Computed values

tetragonal Sn2GeO2 (I-4m2); LDA (remark: doubtful); density of states within about 0.2 eV of the Fermi energy: 0.306 states/eV per atom
rhombohedral RhPt (R-3m), [0001], [11-20] shear strain component = +1.12%; PBEsol; density of states within about 0.2 eV of the Fermi energy: 1.684 states/eV per atom; average Fermi velocity: 4.346 10⁵ m/s; strain energy: 0.667 meV/atom; stress in shear: 1.360 GPa
V3As2Se3 (P-62m), +4.5% shear strain between [0001] and [1-100]; LDA (remark: not the ground state); density of states within about 0.2 eV of the Fermi energy: 0.823 states/eV per atom; spin polarisation of the electronic states near the Fermi level: 42.43 %; largest on-site spin moment: 1.217 Bohr magnetons
trigonal AlB3N2P2 (P3m1), (0001) in-plane biaxial strain of +1.2%; PBE+D3(BJ); density of states within about 0.2 eV of the Fermi energy: 0.170 states/eV per atom; average in-plane stress (tensile positive): 7.019 GPa
tetragonal Ta4BC (I422), [001], [100] shear strain component = +2.25%; PBE; density of states within about 0.2 eV of the Fermi energy: 0.502 states/eV per atom; strain energy: 3.095 meV/atom; stress in shear: 3.347 GPa
orthorhombic Ag3Cu3Sn2 (Pmm2), (100) in-plane biaxial strain of -0.75%; r2SCAN; density of states within about 0.2 eV of the Fermi energy: 0.243 states/eV per atom; average in-plane stress (tensile positive): -0.842 GPa
tetragonal In2AsN (P-4m2), (001) biaxial strain, ε∥ = -3%, ε⊥ = 0; r2SCAN (remark: doubtful); density of states within about 0.2 eV of the Fermi energy: 0.115 states/eV per atom; strain energy: 25.34 meV/atom
C15 MgZn2 (Fd-3m), (001) in-plane biaxial strain of -3%; PBEsol; density of states within about 0.2 eV of the Fermi energy: 0.248 states/eV per atom; average in-plane stress (tensile positive): -4.033 GPa
hexagonal HfRhGe (P-62m), (0001) in-plane biaxial strain of +2.25%; PBEsol; density of states within about 0.2 eV of the Fermi energy: 0.790 states/eV per atom; strain energy: 10.43 meV/atom; average in-plane stress (tensile positive): 4.481 GPa
orthorhombic NbSi3C2Ge2 (Amm2), at 10 GPa; LDA; density of states within about 0.2 eV of the Fermi energy: 0.322 states/eV per atom
monoclinic CoPt2PdSi4 (Pm), (100) in-plane biaxial strain of +2%; PBE; density of states within about 0.2 eV of the Fermi energy: 0.325 states/eV per atom; strain energy: 9.778 meV/atom; average in-plane stress (tensile positive): 5.415 GPa
orthorhombic Co3NiB2 (Fmm2), +0.75% uniaxial strain parallel to [010]; PBE; density of states within about 0.2 eV of the Fermi energy: 1.192 states/eV per atom; spin polarisation of the electronic states near the Fermi level: -52.13 %; largest on-site spin moment: 0.870 Bohr magnetons; strain energy: 0.309 meV/atom; longitudinal stress in uniaxial tension (+) or compression (−): 2.057 GPa
TaNbMoP3 (P3m1); revPBE; density of states within about 0.2 eV of the Fermi energy: 0.379 states/eV per atom
tetragonal Ta2W3CN4 (I4/mmm); PBE; density of states within about 0.2 eV of the Fermi energy: 0.254 states/eV per atom
orthorhombic CGeSi (Imma); PBEsol; density of states within about 0.2 eV of the Fermi energy: 0.152 states/eV per atom
L12-ordered PtFe3; PBE; density of states within about 0.2 eV of the Fermi energy: 1.122 states/eV per atom; average Fermi velocity: 3.090 10⁵ m/s; spin polarisation of the electronic states near the Fermi level: -60.99 %; largest on-site spin moment: 2.720 Bohr magnetons; vs experimental value: ordered moment = 2.7 μB (Cu3Au type, for Fe, 4.2 K, atomically ordered)
rhombohedral TiVC2 (R-3m), (11-20) in-plane biaxial strain of -1%; r2SCAN; density of states within about 0.2 eV of the Fermi energy: 0.397 states/eV per atom; average Fermi velocity: 4.326 10⁵ m/s; strain energy: 4.046 meV/atom; average in-plane stress (tensile positive): -6.757 GPa
Sr2ZrIrO6 (P4/mmm); PBE (remark: doubtful); density of states within about 0.2 eV of the Fermi energy: 0.426 states/eV per atom; largest on-site spin moment: 0.404 Bohr magnetons
TiPt3Si3Ge (Pm); vdW-DF-cx; density of states within about 0.2 eV of the Fermi energy: 0.561 states/eV per atom
HfC (P63/mmc); LDA; density of states within about 0.2 eV of the Fermi energy: 0.233 states/eV per atom
RhNi2AgAl4 (P4/mmm); PW91; density of states within about 0.2 eV of the Fermi energy: 0.425 states/eV per atom
orthorhombic TiNbVN3 (Imm2), +3% [100] uniaxial strain, lateral dimensions fixed; PBE; density of states within about 0.2 eV of the Fermi energy: 0.610 states/eV per atom; spin polarisation of the electronic states near the Fermi level: 22.42 %; largest on-site spin moment: 0.991 Bohr magnetons; strain energy: 11.96 meV/atom; longitudinal stress in uniaxial tension (+) or compression (−): 12.46 GPa
tetragonal NbAl (P4/mmm); r2SCAN; density of states within about 0.2 eV of the Fermi energy: 0.464 states/eV per atom; average Fermi velocity: 5.472 10⁵ m/s
monoclinic Ta3Ge2Si4 (C2); PW91+SOC; density of states within about 0.2 eV of the Fermi energy: 0.377 states/eV per atom
trigonal LiIn2 (P-3m1); WC (remark: doubtful); density of states within about 0.2 eV of the Fermi energy: 0.292 states/eV per atom
rhombohedral PbSnBi2 (R3m), in the unit cell of PbSnSb2; PBE+D3(BJ); density of states within about 0.2 eV of the Fermi energy: 0.496 states/eV per atom; average Fermi velocity: 4.667 10⁵ m/s
CdSnTeSe (P-6m2), on the lattice of CdGeTeSe; rev-vdW-DF2 (remark: doubtful); density of states within about 0.2 eV of the Fermi energy: 0.101 states/eV per atom
monoclinic NbPtS4 (P2/m), at 2 GPa; r²SCAN+rVV10; density of states within about 0.2 eV of the Fermi energy: 0.602 states/eV per atom
tetragonal HfSnTe4 (P-4m2); PBEsol; density of states within about 0.2 eV of the Fermi energy: 0.526 states/eV per atom
tetragonal Ti2TaC2N (I4mm); PBE; density of states within about 0.2 eV of the Fermi energy: 0.342 states/eV per atom
NiGe (P213); PBE; density of states within about 0.2 eV of the Fermi energy: 0.426 states/eV per atom
orthorhombic ZrTaTi2Si4 (Pmmm), at 2 GPa; PBE; density of states within about 0.2 eV of the Fermi energy: 0.519 states/eV per atom